Calculated properties

formula, symmetry, theory, remark, result
antiperovskite Dy3AlC, -, DFT (r2SCAN), -, DOS at the Fermi level 0.12 per eV per atom
BaNd2CuO5, P4/mbm, r²SCAN+U, -, E_VBM − E_VBM(opposite spin) 0.66 eV; energy separation between the spin-up and spin-down conduction band minima 0.69 eV
Bi2IrO6, Pc, DFT (r2SCAN), -, average Bader volume of Bi 17.3 Å³; average Bader volume of Ir 10.8 Å³; average Bader volume of O 11.9 Å³
Tb2Cu(SO4)2(OH)4, P2_1/c, hybrid DFT (HSE06), 4f levels left out, calculated energy band gap 4.44 eV
CrB6H16, P-1, hybrid DFT (HSE06), -, calculated energy band gap 3.30 eV
BaHCl, P4/nmm, r²SCAN shifted to the HSE06 gap, -, long-wavelength refractive index 1.83; high-frequency dielectric constant 3.34; n at 589 nm 1.86; zero-frequency electronic birefringence Δn(0) 0.004; birefringence value (Δn) at λ = 589 nm 0.002; reciprocal dispersive power 33
UCl3F, C2/m, r²SCAN+rVV10 shifted to the HSE06 gap, -, 589 nm refractive index along an indicatrix axis inclined at 58° to a 1.86; principal index of refraction at λ = 589 nm with vibration direction 11° from c 1.90; refractive index n along [010] at λ = 589 nm 2.00
double perovskite Ca2ScNbO6, -, DFT (r2SCAN), -, elastic modulus c46 2.0 GPa
ordered Rb0.5Li0.5TbS2, Cmcm, DFT (r2SCAN), -, avg. Bader charge (Rb) 0.82 e; avg. Bader charge (Li) 0.87 e; avg. Bader charge (Tb) 1.97 e; avg. Bader charge (S) -1.40 e
Na3Co5O10, Cm, r²SCAN+U, -, shortest Co–O distance 1.88 angstrom; shortest Na–O distance 2.33 angstrom
GeNb2Te4, P2_1/c, r²SCAN+rVV10 shifted to the HSE06 gap, -, calculated onset–gap separation (E_onset − E_gap) 0.26 eV; direct optical absorption onset E_onset at 10 μm⁻¹ 0.73 eV; α_direct at λ = 589 nm 28 per μm; theoretical maximum power conversion efficiency of a 0.5 μm thick solar cell from direct absorption 2.5 %
ordered Hf0.75Ti0.25As0.5P0.5, P3m1, DFT (r2SCAN), -, L* value 74; CIE a* 1; b* value 3; C* (CIELAB color) 3
YSc2PtGa3Ge2, Amm2, DFT (r2SCAN), -, calculated fundamental gap including spin–orbit effects 0.00 eV
ZrMnCoP2, I-4m2, DFT (r2SCAN), -, shear modulus μ 122 GPa; modulus of elasticity in tension 307 GPa; Poisson's ratio 0.26; ρ 6.94 g cm⁻³; bulk modulus −V(∂P/∂V) 212 GPa; elastic anisotropy index Aᵁ 0.08
Sr3LuRhO6, R-3c, DFT (r2SCAN), -, CBM effective mass 6.20 m_e
ScRu3Ga4, Pmma, DFT (r2SCAN), -, shortest Ru–Ga distance 2.56 angstrom; shortest Sc–Ga distance 2.76 angstrom
TlCr3Se5, C2/m, DFT (r2SCAN), -, magnetization M 0.33 Bohr magnetons per atom
Sc2NbC2, R-3m, DFT (r2SCAN), -, EFG Vzz (Sc) 0.34 ×10²¹ V/m²; ηQ(Sc) 0.00; unsigned quadrupole coupling constant (QCC) of Sc 1.80 MHz; highest ν_NQR(Sc) 0.387 MHz; EFG Vzz (Nb) -3.79 ×10²¹ V/m²; ηQ(Nb) 0.00
CoSnF4, C2, hybrid DFT (HSE06), -, calculated minimum direct band gap 4.29 eV; calculated fundamental gap including spin–orbit effects 4.17 eV
CsKPaBr6, P-31c, r²SCAN+rVV10 shifted to the HSE06 gap, -, long-wavelength refractive index 1.63; high-frequency dielectric constant 2.65; n at 589 nm 1.65; zero-frequency electronic birefringence Δn(0) 0.007; birefringence value (Δn) at λ = 589 nm 0.007; reciprocal dispersive power 40
TlCuMnCl5, C2/c, r²SCAN+U+rVV10 shifted to the HSE06 gap, -, 589 nm refractive index along an indicatrix axis inclined at 50° to a 0.85; principal index of refraction at λ = 589 nm with vibration direction 30° from c 1.60; refractive index n along [010] at λ = 589 nm 1.90
Cs2Cu3ZrF12, P2_1/m, DFT (r2SCAN), -, effective hole mass parallel to b 25 m_e
KBaFeO3, Cmce, r²SCAN+U, -, avg. Bader charge (K) 0.83 e; avg. Bader charge (Ba) 1.55 e; avg. Bader charge (Fe) 1.70 e; avg. Bader charge (O) -1.36 e
NaTmGe2O6, C2/c, hybrid DFT (HSE06), 4f levels left out, calculated energy band gap 5.43 eV